Calculated properties

Formula & Symmetry & Method & Net magnetic moment [μB/atom] \\
\hline
CaCu5-type YNi5 & - & r2SCAN & 0.32 \\
monoclinic Cs2PuO2Br4 & No. 14 & r2SCAN+rVV10 & 0.22 \\
monoclinic KPuO4 & No. 15 & r2SCAN & 0.00 \\
TlCu2PdBr8 & P2/m & r2SCAN+rVV10 & 0.00 \\